Crystal, Symmetry, System, Method, Remark, Result
BaCeCo2O6, P4/mmm, -, optPBE-vdW, -, density of states within about 0.2 eV of the Fermi energy 0.742 states/eV per atom; electron spin polarization in an energy window around E_F -54.49 %
CHI3, P63, at 3 GPa, HSE06+D3, -, lattice parameter a 6.470 Å; lattice parameter c 6.913 Å; ρ 5.218 g/cm^3; mean NN distance 1.704 Å; average distance from the I site to its first coordination shell 2.116 Å
CO2, R-3m, pressure: 1.5 GPa, HSE06+D3, -, calculated band gap E_g 8.5 eV
Lu2AsO2, I4/mmm, -, HSE06, without LO-TO splitting, highest optical phonon frequency at Γ 602 cm⁻¹